transition-state theory on r2SCAN+rVV10 (no better than guessing on published processes) run on clean Ru(0001) compared with amorphous SiO2 with an OH density of 4.1 nm⁻², initial uptake of (benzene)(1,3-cyclohexadiene)ruthenium after the inhibitor bis(dimethylamino)dimethylsilane (100 Pa; a full layer wherever it stays), precursor partial pressure 10 Pa (remark: this method missed its lab check on sticking probabilities; first steps on ideal surfaces, not a film's selectivity; one patch of a glass that a learned potential made; the limits are for a further step that takes 1 s or no time; the slab has a lower form; this approach missed its lab check on selectivity; uptake on Ru(0001) may be too high; uptake on SiO2 is rough) finished: lower bound on the orders of magnitude by which uptake is faster on Ru(0001) than on SiO2 at 150 °C = 18.5, lower bound on the orders of magnitude by which uptake is faster on Ru(0001) than on SiO2 at 250 °C = 15.0, lower bound on the orders of magnitude by which uptake is faster on Ru(0001) than on SiO2 at 350 °C = 12.6, upper limit of log10 of the uptake rate on Ru(0001) over that on SiO2 at 150 °C = 23.0, upper limit of log10 of the uptake rate on Ru(0001) over that on SiO2 at 250 °C = 21.3, upper limit of log10 of the uptake rate on Ru(0001) over that on SiO2 at 350 °C = 20.2